Formula, System, Theory, Mean Ir-Al bond length between added atoms and the substrate [Å]
fcc-Ir(111) + 1 Al adatom/cell, surface cell area 102 Å², r²SCAN, 2.43